Task: estimate the DFT-PBEsol result for a (11-20) slab of rhombohedral Sn$_2$Ge$_3$Se$_2$Te$_3$ (R3m, no. 160) (8.3 Å slab).
Answer: electron affinity 4.12 eV

Task: estimate the DFT-r2SCAN result for a sheet of Hf3ZrTiSe10 (Cm) (1 layer).
Answer: electron affinity 5.30 eV

Q: What does DFT-PBEsol give for a (0 1 0) slab of double perovskite calcium magnesium tungstate (5.6 Å slab)?
A: The electron affinity is 2.18 eV.

Task: estimate the DFT-HSE06 result for a freestanding sheet of chromium(III) iodide (CrI$_3$).
Answer: electron affinity 4.38 eV

Q: What does HISS+SOC give for a (0 1 0) slab of orthorhombic Bi$_2$Se$_2$Te (Immm, no. 71) (8.7 Å slab)?
A: The electron affinity is 5.25 eV.

Task: estimate the DFT-r2SCAN result for a (1 1 0) slab of cubic Fr$_2$NiCl$_6$ (Fm-3m, no. 225) (3.6 Å slab).
Answer: electron affinity 5.52 eV

Q: What does OFR2 give for a (1 0 0) slab of tetragonal Mg$_2$HgZnS$_4$ (I-42m, no. 121) (14.2 Å slab)?
A: The electron affinity is 3.88 eV.

Task: estimate the DFT-r2SCAN result for the (110) surface of MgHgSe2 (I-42d) (6.4 Å film).
Answer: electron affinity 3.99 eV

Task: estimate the HISS+SOC result for a freestanding sheet of monoclinic HfZrS$_4$ (C2/c, no. 15) (number of layers: 1).
Answer: electron affinity 5.03 eV

Q: What does r2SCAN+D3(BJ) give for a (10-11) slab of trigonal SrOs$_2$O$_6$ (P-31m, no. 162) (6.8 Å slab)?
A: The electron affinity is 3.87 eV.

Q: What does DFT-HSE06 give for the (001) surface of K2TeBr4I2 (C2/m) (12.9 Å film)?
A: The electron affinity is 3.69 eV.

Task: estimate the rSCAN result for a (11-20) slab of trigonal YGaN$_2$ (P3m1, no. 156) (3.5 Å slab).
Answer: electron affinity 1.85 eV

Task: estimate the DFT-HSE06 result for a (11-20) slab of rhombohedral MgPbSe$_2$ (R3m, no. 160) (6.0 Å slab).
Answer: electron affinity 3.10 eV

Task: estimate the HSE12s+SOC result for the neutral Te$_\text{Se}$ defect (site 2 of 2) in a sheet of ReSeTe (supercell of 36 atoms) (remark: doubtful).
Answer: electron affinity 3.79 eV

Task: estimate the HSE06+D3(BJ) result for a freestanding sheet of monoclinic TiMo$_4$S$_8$Se$_2$ (Cm, no. 8) (number of layers: 1) (remark: doubtful).
Answer: electron affinity 5.80 eV

Q: What does MS2 give for a freestanding sheet of trigonal IrSF (P3m1, no. 156) (layer count 2) (remark: doubtful)?
A: The electron affinity is 3.85 eV.